DFT results

1. HCOOH adsorbed on Ru(10-15) precovered with 1.2 dmpd per nm², 1.69 nm² cell, dmpd: 2,4-dimethylpentadienyl: optB88-vdW//rev-vdW-DF2 (remark: the same calculation in rev-vdW-DF2 missed its lab check on clean surfaces; an adsorbed state may be short-lived; the clean surface's cell may differ in width) ΔE_ads relative to the clean surface (positive = weaker adsorption) -0.03 eV
2. Rh(CH2CHCH2)3 on O-precovered Rh(111) (10.2 O/nm²), A = 1.57 nm²: RPBE//rev-vdW-DF2 (remark: the same calculation in rev-vdW-DF2 missed its lab check on clean surfaces; an adsorbed state may be short-lived; it may split as it lands; it binds differently on the clean surface) ΔE_ads relative to the clean surface (positive = weaker adsorption) -0.16 eV
3. N2 adsorbed on (110)-oriented molybdenum after prior adsorption of 2.3 C₅H₅ groups per nm², A = 1.75 nm²: r2SCAN+rVV10//rev-vdW-DF2 (remark: the same calculation in rev-vdW-DF2 missed its lab check on clean surfaces; the clean surface's cell may differ in width) ΔE_ads relative to the clean surface (positive = weaker adsorption) -0.05 eV